HSE06 with spin-orbit coupling gives Rb$_2$Zn$_3$Te$_2$Se$_2$ (C2) an α$_R$ (VBM, HSE06) of 0.20 eV Å, an overall weight of one spin axis in the CB-edge spin texture with the HSE06 hybrid functional of 98 %, a difference between the minimum direct gap and the fundamental gap (HSE06+SOC) of 0.00 eV, a HSE06-calculated overall uniaxial share of spin polarisation at the valence band edge of 96 % and a ΔE$_{valley}$ (VBM, HSE06) of 0.000 meV. HSE06 with spin-orbit coupling predicts that Zn$_3$PIBr$_2$ (Pm) has an α$_R$ (VBM, HSE06) of 0.14 eV Å, an overall weight of one spin axis in the CB-edge spin texture with the HSE06 hybrid functional of 53 %, a difference between the minimum direct gap and the fundamental gap (HSE06+SOC) of 0.00 eV, a HSE06-calculated overall uniaxial share of spin polarisation at the valence band edge of 99 % and a ΔE$_{valley}$ (VBM, HSE06) of 0.000 meV. HSE06 with spin-orbit coupling gives 4H-PbI$_2$ an α$_R$ (VBM, HSE06) of 0.08 eV Å, an overall weight of one spin axis in the CB-edge spin texture with the HSE06 hybrid functional of 50 %, a difference between the minimum direct gap and the fundamental gap (HSE06+SOC) of 0.00 eV, a HSE06-calculated overall uniaxial share of spin polarisation at the valence band edge of 50 % and a ΔE$_{valley}$ (VBM, HSE06) of 0.000 meV. HSE06 with spin-orbit coupling gives SbPoI (P3m1) an α$_R$ (VBM, HSE06) of 4.08 eV Å, an overall weight of one spin axis in the CB-edge spin texture with the HSE06 hybrid functional of 50 %, a difference between the minimum direct gap and the fundamental gap (HSE06+SOC) of 0.04 eV, a HSE06-calculated overall uniaxial share of spin polarisation at the valence band edge of 50 % and a ΔE$_{valley}$ (VBM, HSE06) of 0.000 meV. HSE06 with spin-orbit coupling gives Li$_8$N$_2$Te (I4$_1$md) an α$_R$ (VBM, HSE06) of 0.08 eV Å, a difference between the minimum direct gap and the fundamental gap (HSE06+SOC) of 0.16 eV, a HSE06-calculated overall uniaxial share of spin polarisation at the valence band edge of 50 % and a ΔE$_{valley}$ (VBM, HSE06) of 0.000 meV. HSE06 with spin-orbit coupling predicts that CdSb$_2$Po$_2$Br$_4$ (P3m1) has an α$_R$ (VBM, HSE06) of 1.97 eV Å, an overall weight of one spin axis in the CB-edge spin texture with the HSE06 hybrid functional of 50 %, a difference between the minimum direct gap and the fundamental gap (HSE06+SOC) of 0.04 eV, a HSE06-calculated overall uniaxial share of spin polarisation at the valence band edge of 50 % and a ΔE$_{valley}$ (VBM, HSE06) of 0.000 meV. HSE06 with spin-orbit coupling predicts that KNaPb$_2$O$_3$ (P1) has an α$_R$ (VBM, HSE06) of 0.27 eV Å, an overall weight of one spin axis in the CB-edge spin texture with the HSE06 hybrid functional of 54 %, a difference between the minimum direct gap and the fundamental gap (HSE06+SOC) of 0.02 eV, a HSE06-calculated overall uniaxial share of spin polarisation at the valence band edge of 59 % and a ΔE$_{valley}$ (VBM, HSE06) of 0.000 meV. HSE06 with spin-orbit coupling gives Cs$_2$Po$_2$O$_5$ (Amm2) an α$_R$ (VBM, HSE06) of 1.14 eV Å, an overall weight of one spin axis in the CB-edge spin texture with the HSE06 hybrid functional of 83 %, a difference between the minimum direct gap and the fundamental gap (HSE06+SOC) of 0.01 eV, a HSE06-calculated overall uniaxial share of spin polarisation at the valence band edge of 61 % and a ΔE$_{valley}$ (VBM, HSE06) of 0.000 meV.